second transition state in the aqueous cleavage of the Si-H bond of Si(SiH3)2F-H (a cluster model of silicon) by water (helped by H3PO4), 3 further explicit waters, etchant at 1 mol/L, associative path; at this point: H transfer | B3LYP-D4/C-PCM | Si-H distance (bond to the leaving group) 1.537 Å | magnitude of the imaginary frequency 527 cm-1
the intermediate in the aqueous oxidation of the Si-H bond of Si(OSiH3)(SiH3)2-H (a cluster model of silicon's native oxide) by H2O2 with HCl, 3 further explicit waters, etchant at 1 mol/L, its parts already together, multistep oxidation; at this point: adduct | B3LYP-D4/C-PCM | Si-H distance (bond to the leaving group) 1.499 Å